First-principles data

Task: estimate the r²SCAN result for Ca5AlTi3NbSi5O25 in P-1, #2.
Answer: abs(CQ) for Nb 179 MHz and highest pure quadrupole resonance frequency of niobium 29.8 MHz

Q: What does r²SCAN give for Ba6Ru2ON6 in R-3, #148?
A: The abs(CQ) for Ru is 54.7 MHz, the highest pure quadrupole resonance frequency of ruthenium is 16.4 MHz, the oxygen electric field gradient (Vzz) is 0.07 ×10²¹ V/m², the EFG asymmetry parameter η at the O site is 0.00, the abs(CQ) for O is 0.041 MHz and the highest pure quadrupole resonance frequency of oxygen is 0.012 MHz.

Q: What does r2SCAN+U give for MnCrV4O12 in P1?
A: The abs(CQ) for Cr is 13.7 MHz and the highest pure quadrupole resonance frequency of chromium is 7.00 MHz.

Task: estimate the r²SCAN result for SrIrAl in Pbcm, #57.
Answer: abs(CQ) for Al 9.73 MHz and highest pure quadrupole resonance frequency of aluminum 2.71 MHz

Q: What does r2SCAN+rVV10 give for Rb2NaTlAs2 in Ibam, #72?
A: The abs(CQ) for Na is 1.71 MHz, the highest pure quadrupole resonance frequency of sodium is 0.870 MHz, the thallium electric field gradient (Vzz) is 3.92 ×10²¹ V/m², the EFG asymmetry parameter η at the Tl site is 0.39, the arsenic electric field gradient (Vzz) is -19.4 ×10²¹ V/m² and the EFG asymmetry parameter η at the As site is 0.02.

Task: estimate the r2SCAN+rVV10 result for copper monobromide-IV.
Answer: abs(CQ) for Br 83.4 MHz and highest pure quadrupole resonance frequency of bromine 41.7 MHz

Q: What does r2SCAN+rVV10 give for Cs2AuNbS4 in Fddd, #70?
A: The abs(CQ) for Nb is 20.7 MHz, the highest pure quadrupole resonance frequency of niobium is 3.22 MHz, the sulfur electric field gradient (Vzz) is 7.58 ×10²¹ V/m², the EFG asymmetry parameter η at the S site is 0.42, the abs(CQ) for S is 12.7 MHz and the highest pure quadrupole resonance frequency of sulfur is 6.54 MHz.

Task: estimate the r²SCAN result for BaGeTeO6 in P312, #149.
Answer: abs(CQ) for Ge 3.99 MHz, highest pure quadrupole resonance frequency of germanium 0.664 MHz, tellurium electric field gradient (Vzz) 2.40 ×10²¹ V/m², EFG asymmetry parameter η at the Te site 0.00, oxygen electric field gradient (Vzz) 10.1 ×10²¹ V/m² and EFG asymmetry parameter η at the O site 0.79

Q: What does r²SCAN give for SrPd2In2 in C2/m?
A: The abs(CQ) for Pd is 139 MHz, the highest pure quadrupole resonance frequency of palladium is 39.8 MHz, the indium electric field gradient (Vzz) is 5.63 ×10²¹ V/m², the EFG asymmetry parameter η at the In site is 0.06, the abs(CQ) for In is 105 MHz and the highest pure quadrupole resonance frequency of indium is 17.5 MHz.

Q: What does r²SCAN give for MnCoPt2 in P4/mmm, #123?
A: The abs(CQ) for Co is 42.3 MHz and the highest pure quadrupole resonance frequency of cobalt is 8.84 MHz.

Task: estimate the r2SCAN+rVV10 result for BaLaAuSeS2 in Cmcm, #63.
Answer: abs(CQ) for La 19.5 MHz, highest pure quadrupole resonance frequency of lanthanum 4.03 MHz, selenium electric field gradient (Vzz) -16.1 ×10²¹ V/m², EFG asymmetry parameter η at the Se site 0.56, sulfur electric field gradient (Vzz) 9.87 ×10²¹ V/m² and EFG asymmetry parameter η at the S site 0.03

Task: estimate the r²SCAN result for rutile TaO2 in P42/mnm.
Answer: abs(CQ) for O 1.16 MHz and highest pure quadrupole resonance frequency of oxygen 0.311 MHz

Task: estimate the r2SCAN+rVV10 result for Cs2MgI2Br2 in I4/mmm, #139.
Answer: abs(CQ) for Mg 5.14 MHz, highest pure quadrupole resonance frequency of magnesium 1.54 MHz, iodine electric field gradient (Vzz) 24.7 ×10²¹ V/m², EFG asymmetry parameter η at the I site 0.20, abs(CQ) for I 410 MHz and highest pure quadrupole resonance frequency of iodine 122 MHz

Q: What does r²SCAN give for Sc2Mo4Al3C3 in Cmcm?
A: The abs(CQ) for Mo is 1.23 MHz and the highest pure quadrupole resonance frequency of molybdenum is 0.332 MHz.

Q: What does r2SCAN+rVV10 give for Sr2HfSe4 in Pbam, #55?
A: The abs(CQ) for Hf is 1683 MHz and the highest pure quadrupole resonance frequency of hafnium is 357 MHz.

Task: estimate the r2SCAN+U result for K2MnBr2F2 in I4/mmm, #139.
Answer: abs(CQ) for Mn 5.70 MHz, highest pure quadrupole resonance frequency of manganese 1.71 MHz, bromine electric field gradient (Vzz) 12.5 ×10²¹ V/m², EFG asymmetry parameter η at the Br site 0.00, abs(CQ) for Br 93.4 MHz and highest pure quadrupole resonance frequency of bromine 46.7 MHz

Task: estimate the r2SCAN+U result for CaMnMo2O8 in I-4m2, #119.
Answer: abs(CQ) for Mn 31.7 MHz and highest pure quadrupole resonance frequency of manganese 9.50 MHz

Q: What does r2SCAN+U give for NiCrO4 (nickel(II) chromate) in Cmcm, #63?
A: The abs(CQ) for Cr is 7.20 MHz and the highest pure quadrupole resonance frequency of chromium is 3.78 MHz.

Task: estimate the r²SCAN result for Y3GeS2 in P-3m1, #164.
Answer: abs(CQ) for S 2.09 MHz and highest pure quadrupole resonance frequency of sulfur 1.04 MHz

Q: What does r²SCAN give for Zr4C2PS in P-6m2, #187?
A: The abs(CQ) for S is 3.74 MHz and the highest pure quadrupole resonance frequency of sulfur is 1.87 MHz.

Q: What does r2SCAN+rVV10 give for NaHAt in P-1, #2?
A: The abs(CQ) for H is 0.220 MHz, the highest pure quadrupole resonance frequency of hydrogen is 0.165 MHz, the astatine electric field gradient (Vzz) is 3.41 ×10²¹ V/m² and the EFG asymmetry parameter η at the At site is 0.74.

Q: What does r²SCAN give for LaNi4P3 in P4/mmm, #123?
A: The abs(CQ) for Ni is 6.26 MHz and the highest pure quadrupole resonance frequency of nickel is 3.17 MHz.

Q: What does r²SCAN give for Y8RuCu2 in C2/m?
A: The abs(CQ) for Cu is 20.8 MHz and the highest pure quadrupole resonance frequency of copper is 10.7 MHz.

Task: estimate the r²SCAN result for HoRu2Ge2 in I4/mmm.
Answer: abs(CQ) for Ge 31.0 MHz and highest pure quadrupole resonance frequency of germanium 5.17 MHz

Q: What does r2SCAN+rVV10 give for KCuP2Se5 in P21/c, #14?
A: The abs(CQ) for Cu is 9.17 MHz and the highest pure quadrupole resonance frequency of copper is 5.19 MHz.

Task: estimate the r²SCAN result for W4Mo4Cr in Fmmm, #69.
Answer: abs(CQ) for Cr 0.898 MHz and highest pure quadrupole resonance frequency of chromium 0.507 MHz

Q: What does r²SCAN give for Na2ZnRh2O6 in C2/m, #12?
A: The abs(CQ) for Zn is 16.2 MHz, the highest pure quadrupole resonance frequency of zinc is 4.56 MHz, the rhodium electric field gradient (Vzz) is -14.6 ×10²¹ V/m² and the EFG asymmetry parameter η at the Rh site is 0.14.

Task: estimate the r2SCAN+rVV10 result for C18H15IO in P21, #4.
Answer: abs(CQ) for I 1777 MHz and highest pure quadrupole resonance frequency of iodine 533 MHz

Task: estimate the r²SCAN result for ZrIn2Sb in P4mm, #99.
Answer: abs(CQ) for Sb 280 MHz and highest pure quadrupole resonance frequency of antimony 83.9 MHz

Task: estimate the r²SCAN result for YbMo2Al4 in I4/mmm, #139.
Answer: abs(CQ) for Al 10.9 MHz and highest pure quadrupole resonance frequency of aluminum 3.20 MHz

Q: What does r²SCAN give for Ba8MgIn2 in Immm, #71?
A: The abs(CQ) for In is 85.2 MHz and the highest pure quadrupole resonance frequency of indium is 13.3 MHz.

Q: What does r²SCAN give for Ca3TiNb3N8 in R-3m, #166?
A: The abs(CQ) for Ti is 1.66 MHz, the highest pure quadrupole resonance frequency of titanium is 0.356 MHz, the niobium electric field gradient (Vzz) is 3.73 ×10²¹ V/m², the EFG asymmetry parameter η at the Nb site is 0.60, the abs(CQ) for Nb is 28.8 MHz and the highest pure quadrupole resonance frequency of niobium is 4.66 MHz.